First-principles data

When Se on P's site at the coherent twin boundary on (111) in GaP (F-43m) (a rotation twin, charge +1) is calculated with r²SCAN (VASP), the Bader charge of Se (on the site nearest the fault plane) is -0.8 e, the shortest Se-Ga distance (on the site nearest the fault plane) is 2.531 Å, the displacement of Se off its site (on the site nearest the fault plane) is 0.00 Å, the Bader charge of Se (far from the fault) is -0.7 e, the shortest Se-Ga distance (far from the fault) is 2.530 Å and the displacement of Se off its site (far from the fault) is 0.00 Å.